Simulation summary

Q: What does r²SCAN on HSE06 geometries give for the Li interstitial complexed with substitutional Mn on the Ga site in gallium mononitride (spin-2 center in the +1 charge state, symmetry close to C1)?
A: The net spin magnetization summed over all Ga sites is 0.12 electrons, the net spin magnetization summed over all Li sites is 0.03 electrons, the net spin magnetization summed over all Mn sites is 3.70 electrons and the net spin magnetization summed over all N sites is 0.15 electrons.